Simulation summary

compound & system & theory & remark & core-level O 1s binding energy (from the vacuum level of the adsorbate-free surface, calibrated to one measured line) [eV] \\
\hline
Si(100)-(2×1) with the dangling bond of every dimer atom saturated by one H & O atom (in C5H3F6O2; bonded to H and C; donating an H bond to O) of reacted hexafluoroacetylacetone (enol) (turned into C5H3F6O2 (with H from the slab, on Si)), coverage 0.85 per nm² & PBEsol ΔSCF on r2SCAN+rVV10 geometries & its lab check passed, but had no case like this; other products may be lower & 538.05 \\